DFT results

La2NiSn2 [C2/m] / r2SCAN / resistivity times mean free path along worst axis 61.3 ×10⁻¹⁶ Ω m²
RuIr5 [P4/mmm, no. 123] / r2SCAN / resistivity times mean free path along worst axis 5.29 ×10⁻¹⁶ Ω m²
Sr3PdP4 [Immm, no. 71] / r2SCAN / resistivity times mean free path along worst axis 233 ×10⁻¹⁶ Ω m²
LaNiPdGa [P-6m2] / r2SCAN / resistivity times mean free path along worst axis 17.2 ×10⁻¹⁶ Ω m²
Y5NiS4 [C2/m, no. 12] / r2SCAN / resistivity times mean free path along worst axis 45.2 ×10⁻¹⁶ Ω m²
LaMgZr2 [P4mm] / r2SCAN / resistivity times mean free path along worst axis 28.1 ×10⁻¹⁶ Ω m²
V2CoRh3 [Cmmm, no. 65] / r2SCAN / resistivity times mean free path along worst axis 13.5 ×10⁻¹⁶ Ω m² / spin polarisation of current 6 %
Sr3Zn2Ga [P4/mmm, no. 123] / r2SCAN / resistivity times mean free path along worst axis 23.9 ×10⁻¹⁶ Ω m²
Hf2ZrNi2Pd2As4 [Pm, no. 6] / r2SCAN / resistivity times mean free path along worst axis 235 ×10⁻¹⁶ Ω m²
Hf3Ti3CoTe2 [P-62m, no. 189] / r2SCAN / resistivity times mean free path along worst axis 80.1 ×10⁻¹⁶ Ω m²
Y3SiSe2 [Immm, no. 71] / r2SCAN / resistivity times mean free path along worst axis 27.6 ×10⁻¹⁶ Ω m²
Ni3Cu4Ge2 [P-62m, no. 189] / r2SCAN / resistivity times mean free path along worst axis 17.9 ×10⁻¹⁶ Ω m²
BaLa5Zn6 [Cmmm, no. 65] / r2SCAN / resistivity times mean free path along worst axis 18.9 ×10⁻¹⁶ Ω m² / spin polarisation of current 2 %
Cu2FeAl [P4/mmm] / r2SCAN / resistivity times mean free path along worst axis 30.8 ×10⁻¹⁶ Ω m²
YZr2Al6 [P6/mmm, no. 191] / r2SCAN / resistivity times mean free path along worst axis 39.7 ×10⁻¹⁶ Ω m²
HfCo4Al8 [I4/mmm, no. 139] / r2SCAN / resistivity times mean free path along worst axis 18.2 ×10⁻¹⁶ Ω m²
Ni2PtSn [P4/mmm] / r2SCAN / resistivity times mean free path along worst axis 26.7 ×10⁻¹⁶ Ω m²
Y2ReB6 [Pbam, no. 55] / r2SCAN / resistivity times mean free path along worst axis 119 ×10⁻¹⁶ Ω m²
V2Ni3Rh3 [Pmmm, no. 47] / r2SCAN / resistivity times mean free path along worst axis 18.9 ×10⁻¹⁶ Ω m² / spin polarisation of current -29 %
La3Pd12Ga [P4/mmm, no. 123] / r2SCAN / resistivity times mean free path along worst axis 41.8 ×10⁻¹⁶ Ω m²
La12In3Bi [P4/mmm] / r2SCAN / resistivity times mean free path along worst axis 22.9 ×10⁻¹⁶ Ω m² / spin polarisation of current 8 %
Tl3AcOs2O9 [P-3m1, no. 164] / r2SCAN / resistivity times mean free path along worst axis 82.8 ×10⁻¹⁶ Ω m²
BaSrPd2In2 [P-3m1, no. 164] / r2SCAN / resistivity times mean free path along worst axis 37.7 ×10⁻¹⁶ Ω m²
La2Pd3InGa4 [P-4m2] / r2SCAN / resistivity times mean free path along worst axis 38.1 ×10⁻¹⁶ Ω m²